{"compound": "beta-Ga2O3", "space_group": "C2/m", "system": "S on O's site next to a vacancy of O, on the O site with 3 Ga neighbours at a mean 1.91 Å and the O site with 4 Ga neighbours at a mean 2.01 Å, net spin 0 μB at charge +2 and 1 μB at charge +1, in a metastable form at charge +1", "method": "HISS", "remark": "one charge is never the lowest (negative U); the host also self-traps holes; such values missed their lab check", "vertical emission energy for radiative hole capture at charge state +1 [eV]": 3.59}
{"compound": "monoclinic HfO2", "space_group": "P21/c", "system": "Mg on Hf's site next to Ti on Hf's site, net spin 1 μB at charge -1 and 0 μB at charge -2", "method": "HSE06", "remark": "one charge is never the lowest (negative U); such energies were too low in their lab check", "photon energy of vertical emission on electron capture at charge -1, if radiative [eV]": 3.27}
{"compound": "β-silicon nitride", "system": "substitutional C impurity at the N site neighboring a N monovacancy, first N site 3-coordinate by Si, mean 1.73 Å, second N site 3-coordinate by Si, mean 1.74 Å, spin-only moments 1 μB (charge +1) and 0 μB (charge 0), charge +1 in a higher-lying local minimum", "method": "r2SCAN", "remark": "one charge is never the lowest (negative U); such energies were too low in their lab check", "photon energy of vertical emission on electron capture at charge +1, if radiative [eV]": 3.60, "vertical valence-band-to-defect transition energy, initial charge +1 [eV]": 1.39}
{"compound": "sapphire (alumina)", "system": "substitutional Cu impurity at the Al site, total spin moment of 1 μB in the -1 charge state and 0 μB in the -2 charge state", "method": "DD-r2SCAN", "remark": "such values missed their lab check", "photon energy of vertical emission on electron capture at charge -1, if radiative [eV]": 2.08, "vertical photoionization energy for electron emission from charge state -2 [eV]": 5.32, "vertical emission energy for radiative hole capture at charge state -2 [eV]": 4.83, "vertical valence-band-to-defect transition energy, initial charge -1 [eV]": 8.07}
{"compound": "gallium nitride (GaN)", "system": "substitutional Li impurity at the Ga site neighboring a substitutional Zn impurity at the Ga site, total spin moment of 2 μB in the +1 charge state and 1 μB in the 0 charge state", "method": "HSE06", "remark": "such energies were too low in their lab check", "photon energy of vertical emission on electron capture at charge +1, if radiative [eV]": 1.60, "vertical valence-band-to-defect transition energy, initial charge +1 [eV]": 1.61}
{"compound": "alpha-quartz silica", "system": "substitutional P impurity at the Si site neighboring interstitial O, overall spin moment 1 μB when the defect charge is 0, 0 μB when it is -1, metastable arrangement when it is 0", "method": "DD-r2SCAN", "remark": "such values missed their lab check", "photon energy of vertical emission on electron capture at charge 0, if radiative [eV]": 3.67, "vertical photoionization energy for electron emission from charge state -1 [eV]": 8.26, "vertical emission energy for radiative hole capture at charge state -1 [eV]": 2.32, "vertical valence-band-to-defect transition energy, initial charge 0 [eV]": 6.91}
{"compound": "3C-silicon carbide", "system": "substitutional Fe impurity at the Si site, total spin moment of 4 μB in the 0 charge state and 5 μB in the -1 charge state", "method": "r2SCAN", "remark": "such energies were too low in their lab check", "photon energy of vertical emission on electron capture at charge 0, if radiative [eV]": 0.50, "vertical photoionization energy for electron emission from charge state -1 [eV]": 1.06, "vertical emission energy for radiative hole capture at charge state -1 [eV]": 0.66, "vertical valence-band-to-defect transition energy, initial charge 0 [eV]": 1.22}
{"compound": "rutile (titanium dioxide)", "system": "substitutional Os impurity at the Ti site, total spin moment of 2 μB in the 0 charge state and 1 μB in the -1 charge state", "method": "HISS", "remark": "depends on the cell's size; the host also self-traps holes; such values missed their lab check", "vertical emission energy for radiative hole capture at charge state -1 [eV]": 2.59, "vertical valence-band-to-defect transition energy, initial charge 0 [eV]": 4.11}
{"compound": "gallium phosphide (GaP)", "system": "substitutional Ir impurity at the Ga site, total spin moment of 3 μB in the -1 charge state and 2 μB in the -2 charge state", "method": "DD-r2SCAN", "remark": "the spin is unsure; such values missed their lab check", "photon energy of vertical emission on electron capture at charge -1, if radiative [eV]": 0.28, "vertical photoionization energy for electron emission from charge state -2 [eV]": 0.69, "vertical emission energy for radiative hole capture at charge state -2 [eV]": 1.67, "vertical valence-band-to-defect transition energy, initial charge -1 [eV]": 2.07}
{"compound": "diamond cubic Si", "space_group": "Fd-3m", "system": "As on Si's site next to interstitial F, net spin 0 μB at charge +2 and 1 μB at charge +1", "method": "DD-r2SCAN", "remark": "one charge is never the lowest (negative U); the pair isn't bound at some charges; such values missed their lab check", "photon energy of vertical emission on electron capture at charge +2, if radiative [eV]": 0.39, "vertical photoionization energy for electron emission from charge state +1 [eV]": 0.74, "vertical emission energy for radiative hole capture at charge state +1 [eV]": 0.41, "vertical valence-band-to-defect transition energy, initial charge +2 [eV]": 0.75}
{"compound": "monoclinic zirconia", "space_group": "P21/c, #14", "system": "substitutional Tc impurity at the Zr site, total spin moment of 3 μB in the 0 charge state and 2 μB in the -1 charge state", "method": "DD-r2SCAN", "remark": "the host also self-traps holes; such values missed their lab check", "vertical emission energy for radiative hole capture at charge state -1 [eV]": 3.49, "vertical valence-band-to-defect transition energy, initial charge 0 [eV]": 5.20}